Q: What does WC give for Y2LuAlO in P4/mmm?
A: The density of states within about 0.2 eV of the Fermi level is 0.605 states/eV per atom.

Task: estimate the AM05 result for In3N2As in P3m1.
Answer: density of states within about 0.2 eV of the Fermi level 0.154 states/eV per atom

Task: estimate the MS0 result for B2NAs in R3m (at the lattice parameters of B2NP).
Answer: density of states within about 0.2 eV of the Fermi level 0.046 states/eV per atom

Q: What does vdW-DF3-opt2 give for TiNbGaAl in Pmmm (+2% biaxial strain in (100), no Poisson relaxation)?
A: The density of states within about 0.2 eV of the Fermi level is 0.562 states/eV per atom, the mean Fermi velocity is 4.760 10⁵ m/s, the energy relative to the unstrained cell is 10.45 meV/atom and the mean in-plane stress, positive in tension is 5.342 GPa.

Task: estimate the LDA (VWN) result for 1T-tantalum diselenide (ε_[11-20] = -1.6%, uniaxial).
Answer: density of states within about 0.2 eV of the Fermi level 0.518 states/eV per atom and mean Fermi velocity 5.312 10⁵ m/s

Task: estimate the PBEsol result for TiV2Ir in P4_2/mmc.
Answer: density of states within about 0.2 eV of the Fermi level 0.815 states/eV per atom, shear modulus (Hill average) 104.0 GPa, Young's modulus (Hill average) 271.5 GPa, elastic constant C11 418.6 GPa, elastic constant C12 153.6 GPa and elastic constant C13 142.7 GPa

Q: What does optB88-vdW give for TaHfC2 in R3m?
A: The density of states within about 0.2 eV of the Fermi level is 0.433 states/eV per atom and the mean Fermi velocity is 3.945 10⁵ m/s.

Task: estimate the TM result for ZrRh2 in Fd-3m (at the lattice parameters of ZrCo2).
Answer: density of states within about 0.2 eV of the Fermi level 0.853 states/eV per atom